Computed values

DD-PBE0 run on oxygen vacancy in amorphous In–Ga–Zn–O (In:Ga:Zn = 3:2:1), EF at the CBM, referenced to ½O₂ (remark: a learned potential made the glass; not checked against measurements) finished: standard deviation across samples of the minimum formation energy over all sites, charge +2 = 0.27 eV